DFT-LDA run on AgGaTe2 [R3m], S substituting for Te (next to 1 Ag and 3 Ga), 1 in 14 finished: DOS near EF (about ±0.4 eV) = 0.290 states/eV per atom
r2SCAN+D3(BJ)-ATM run on K2AcBiSe4 [P2/m], neutral Cu_i defect, 32-atom supercell, referenced to the pure elements (remark: doubtful: it includes the strain energy of another functional's geometry) finished: defect formation energy = 1.61 eV
DFT (r2SCAN) run on Mn2Sn3O8 (110) surface [C2/m], 10.5 Å thin film finished: net magnetic moment μ = 0.77 μB per atom
DFT (r2SCAN) run on Zr2TiPd2Ni2As4 [P1], C_As defect (7-fold site), 1 out of 12 finished: a-axis lattice constant = 3.798 Å, cell parameter along the b axis = 6.477 Å, lattice constant c = 7.313 Å, lattice volume change on a per-atom basis = -1.502 %